Simulation summary

| Formula | Symmetry | System | Theory | Remark | A_iso(⁵⁹Co) [MHz] | ⁵⁹Co dipolar hyperfine term A_dip (A_∥ = A_iso + 2A_dip) [MHz] |
|---|---|---|---|---|---|---|
| wurtzite gallium mononitride | P63mc | interstitial Co atom, charge +1, spin 1, about C3v symmetry, nucleus: Co with 6 N at 2.13 to 2.41 Å and 6 Ga at 2.26 to 2.56 Å, part of the defect and with the most spin | PBEsol on HSE06 geometries | transition-metal guests' couplings missed their lab check; the orbital term is left out, and may be large | -127 | -15.9 |